Simulation summary

Q: What does RPBE give for Mn_6 on F-terminated TiN(111), F filling every site of the next N layer (lowest form found, unreacted with the surface) (remark: the same calculation in r2SCAN+rVV10 missed its lab check; a larger cell may hold a lower, longer shape; rests on an intact structure that is metastable against reacting with the surface; a cluster changed between flat and heaped in this method; an idealized termination)?
A: The average energy per atom needed to remove all atoms of the cluster from the surface to vacuum as free atoms is 1.34 eV, the energy to split into supported clusters of 4 and 2 atoms is 2.82 eV and the energy to split into supported clusters of 3 and 3 atoms is 3.29 eV.

Task: estimate the rev-vdW-DF2 result for niobium cluster (n = 4) on a bare AlN(10$\bar{1}$0) substrate (lowest form found, unreacted with the surface) (remark: the same calculation in r2SCAN+rVV10 missed its lab check; the program warned about an electronic state; the flat form isn't level).
Answer: average energy per atom needed to remove all atoms of the cluster from the surface to vacuum as free atoms 5.61 eV